Calculated properties

| formula | symmetry | system | theory | remark | result |
|---|---|---|---|---|---|
| aluminum (Al) | Fm-3m | Zn_Al at the (111) CTB | r2SCAN (VASP) | - | Bader charge of Zn (on the site nearest the fault plane) -0.6 e; shortest Zn-Al distance (on the site nearest the fault plane) 2.814 Å; displacement of Zn off its site (on the site nearest the fault plane) 0.00 Å; Bader charge of Zn (far from the fault) -0.5 e; shortest Zn-Al distance (far from the fault) 2.813 Å; displacement of Zn off its site (far from the fault) 0.00 Å |
| bare Rh(111) | - | Zn atom (in CH3Zn; bonded to C, and to 3 Rh of the surface) of reacted ZnMe2 (split into CH3Zn (on Rh) and CH3 (on Rh)), coverage 1.01 per nm² | r2SCAN on r2SCAN+rVV10 geometries | other products may be lower | Bader charge of Zn (ground state) 0.58 e; Bader charge of Zn (with the core hole, counting its charge) 0.92 e; adsorbate's gain of Bader electrons with the core hole (which overstates the charge transfer) 0.71 |
| molybdenum (Mo) | Im-3m | Zn substituting for Mo at the unstable stacking fault for 1/2[1-11] slip on (110) | r2SCAN | - | Bader charge of Zn (on the site nearest the fault plane) -0.22 e; distance from Zn to its nearest atom (on the site nearest the fault plane) 2.708 Å; Bader charge of Zn (far from the fault) -0.14 e; distance from Zn to its nearest atom (far from the fault) 2.759 Å; relaxation volume (far from the fault) -1.7 Å³ |
| single Zn adatom on free-standing monolayer h-BN with a six-atom ring vacancy | - | where the atom settles on the sheet | r2SCAN+rVV10 | - | Bader charge of Zn 0.64 e; Hirshfeld moment of Zn 0.00 μB; net spin moment 0 μB; shortest Zn-N distance 2.00 Å; shortest Zn-B distance 2.00 Å |
| bare, unpassivated amorphous InGaZnO4 | - | surface Zn atom (bonded to 3 O, and to N of the adsorbate; 1.6 Å below the adsorbate-free surface's top heavy atom) beside intact adsorbed HNMe2, adsorption density 0.86 nm⁻² | r2SCAN on r2SCAN+rVV10 geometries | one small patch, and a learned potential made the glass | Bader charge of Zn (ground state) 1.27 e; Bader charge of Zn (with the core hole, counting its charge) 1.86 e |
| clean (10-10) surface of wurtzite ZnO | - | surface Zn atom (bonded to 3 O, and to Cl of the adsorbate; level with the adsorbate-free surface's top heavy atom; one of 2 alike) beside the adsorbed product of the step MoO2Cl2 → MoO2Cl* + Cl*, adsorption density 0.75 nm⁻² | r2SCAN on r2SCAN+rVV10 geometries | the product may have lower forms | Bader charge of Zn (ground state) 1.26 e; Bader charge of Zn (with the core hole, counting its charge) 1.82 e; range of the initial-state Zn 2p3/2 shifts over the like atoms (highest less lowest) 0.06 eV |
| Zn interstitial in hydrogenated amorphous silicon nitride (a-SiN:H, 20 at.% H) | - | charge state 0, averaged over cells | r2SCAN | the glass is a bond-switching model; the guest binds to a flaw of the glass in some cells | Bader charge of Zn (at the start of migration) 0.99 e; net spin moment (at the start of migration) 0 μB; distance from Zn to its nearest atom (at the start of migration) 1.54 Å; strain energy of the glass (at the start of migration) 5.26 eV |
| an extra Zn atom in porous organosilicate glass (SiCOH) with two methyl groups to three Si | - | charge 0, mean over cells' lowest sites | r2SCAN | the glass is a bond-switching model | Bader charge of Zn 0.05 e; net spin moment 0 μB |
| extra zinc atom in CH2-bridged organosilicate glass (SiCOH) with a CH2 bridge fraction of 0.25 | - | charge state 0, averaged over cells | r2SCAN | the glass is a bond-switching model | Bader charge of Zn (at the start of migration) 0.86 e; net spin moment (at the start of migration) 0 μB; distance from Zn to its nearest atom (at the start of migration) 1.51 Å; strain energy of the glass (at the start of migration) 4.81 eV |
| one Zn atom on free-standing monolayer 1H-MoSe2 with a vacancy of one Mo and three of its Se neighbours (cut from the upper face) | - | where it lands from below | r2SCAN+rVV10 | - | Bader charge of Zn 0.44 e; Hirshfeld moment of Zn 0.00 μB; net spin moment 0 μB; shortest Zn-Se distance 2.45 Å; shortest Zn-Mo distance 2.73 Å |
| single Zn atom on free-standing monolayer 1H-MoS2 with a single Mo vacancy | - | where the atom settles on the sheet | r2SCAN+rVV10 | - | Bader charge of Zn 0.97 e; Hirshfeld moment of Zn 0.05 μB; net spin moment 2 μB; shortest Zn-S distance 2.48 Å; shortest Zn-Mo distance 3.19 Å |
| Cu | Fm-3m | cleavage through a sheet of Zn on Cu sites in the (111) plane, 4.52 Zn per nm² or 1 per 4 primitive cells of the plane, neutral cell, cut between atomic planes 2.06 Å apart, with Zn on the relaxed surface after cleaving | r2SCAN | - | Bader charge of Zn 0.21 e; shortest Zn-Cu distance 2.531 Å; height of Zn above the outermost host atom 0.14 Å |